First-principles data

Crystal  Space group  Case  Method  Remark  Result
MoONCl  P21/m, No. 11  -  r²SCAN+D4  -  density ρ 3.65 g/cm^3; signed distance to the hull of all other phases (positive above) 246 meV atom⁻¹
MoSi2-type TaNi2  -  -  PBE  -  ΔHf -0.34 eV atom⁻¹
MgPdAs  I4/mmm, No. 139  -  r2SCAN  -  magnetic moment per atom 0.00 μ_B/atom
Zn4Se2I3Br  C2, No. 5  -  HSE06+D3  -  calculated direct gap Eg^dir 3.08 eV; density ρ 5.09 g/cm^3
TlCoO2  R-3m, No. 166  -  r²SCAN+U  -  average volume per atom 12.0 Å^3/atom
ZrCl3  C2/m, No. 12  -  r²SCAN+D4  -  magnetic moment per atom 0.00 μ_B/atom
cryolite (Na3AlF6)  -  -  HSE06  -  calculated direct gap Eg^dir 9.55 eV
MoAl4  Cm, No. 8  -  r²SCAN+rVV10  -  magnetic moment per atom 0.00 μ_B/atom
SiB3N3H4  C2, No. 5  -  r²SCAN+rVV10  -  bulk modulus B0 66 GPa
TlPd2S3  P-3m1, No. 164  -  r2SCAN  without LO-TO splitting  maximum zone-center phonon frequency (no LO-TO splitting) 323 1/cm
BaPb2Sb2  R-3m, No. 166  -  r²SCAN+rVV10  -  hyperbolic window width ΔE 0.00 eV; chroma C* 6; L* value 77; a* (redness/greenness) 0.00; b* -6; solar-weighted absorptance of a planar surface 51 %
Hf2ZrTiH4  Cmmm, No. 65  -  r2SCAN  -  density ρ 8.67 g/cm^3; signed distance to the hull of all other phases (positive above) 27 meV atom⁻¹; atomization energy per atom 4.49 eV atom⁻¹; D(EF) 0.37 per eV per atom
RbTaS3  P63mc, No. 186  -  r²SCAN+rVV10  -  average volume per atom 25.8 Å^3/atom
ErSc3O6  Cc, No. 9  -  PBEsol, of the electrons alone, at long wavelengths  -  optical index n 2.122; birefringence magnitude 0.007
Ti2Os  I4/mmm, No. 139  -  r2SCAN  -  magnetic moment per atom 0.00 μ_B/atom
MoP2  I4/mcm, No. 140  -  r2SCAN  -  average volume per atom 14.6 Å^3/atom
Na3Li5Si2O8  Cc, No. 9  -  r2SCAN  -  average volume per atom 10.6 Å^3/atom
SbAs  P213, No. 198  -  r2SCAN  -  magnetic moment per atom 0.00 μ_B/atom
LaAgO2  R-3m, No. 166  -  DD-r²SCANH with spin-orbit coupling  -  calculated electronic band gap 4.91 eV
Ta2Ni3  P4/nmm  -  r²SCAN+rVV10  -  spin polarization of the current (negative for minority spin) 0.0 %; root-mean-square band velocity at EF 4.23 10⁵ m/s; lowest Drude plasma frequency in any crystal direction 2.31 eV; bulk resistivity times mean free path, ρ0λ 14.6 10⁻¹⁶ Ω m²; product of bulk resistivity and mean free path along the most favourable axis 11.2 10⁻¹⁶ Ω m²; highest ρλ among the transport axes 36.3 10⁻¹⁶ Ω m²
YbIn2Te3  I4/mmm, No. 139  -  r2SCAN  -  density ρ 6.95 g/cm^3; signed distance to the hull of all other phases (positive above) 68 meV atom⁻¹; atomization energy per atom 3.13 eV atom⁻¹; D(EF) 0.95 per eV per atom
NiCuAl3  P3m1, No. 156  -  phonons alone in PBEsol, at 300 K  -  electronic mean free path ℓ at T = 300 K 31.0 nm
ReRuOs2  Pmm2, No. 25  -  r2SCAN  -  density ρ 19.76 g/cm^3; signed distance to the hull of all other phases (positive above) 15 meV atom⁻¹; atomization energy per atom 7.51 eV atom⁻¹; D(EF) 0.63 per eV per atom
LiPF6  P21/c  -  r²SCAN+rVV10  -  static dielectric constant ε0 4.1
Ge2ICl3  Cm, No. 8  gap: HSE06, wavelength: 589, thickness: 500  an independent-particle absorption spectrum (r²SCAN, shifted to HSE06's gap)  -  calculated absorption onset offset E_onset − Eg 0.00 eV; birefringence (λ = 589 nm) 0.844
BeS  Pm-3n, No. 223  -  r2SCAN  -  magnetic moment per atom 0.00 μ_B/atom
InTa2Se4  Imm2, No. 44  -  r²SCAN+rVV10, for the best-conducting or the mean polarisation  above a zero of ε1 at 0.84 eV that is too damped to count  lowest plasmon energy (best-conducting or mean polarization) 19.37 eV
ThTe2Br2  C2/m, No. 12  -  r²SCAN+D4  -  density ρ 5.98 g/cm^3; signed distance to the hull of all other phases (positive above) 9 meV atom⁻¹
Ti2Ag2In  I4/mmm, No. 139  -  r²SCAN, from the optical spectrum  -  intraband plasma energy ħω_p 4.01 eV
Li2IrN  P-3m1, No. 164  -  r2SCAN  -  ΔHf -0.34 eV atom⁻¹
Y2HgZn3  P6/mmm, No. 191  wavelength: 633, thickness: 10  r²SCAN+rVV10, from the optical spectrum  -  intraband plasma energy ħω_p 4.82 eV
RbMnSb  P4/nmm, No. 129  -  r2SCAN  -  magnetic moment per atom 0.00 μ_B/atom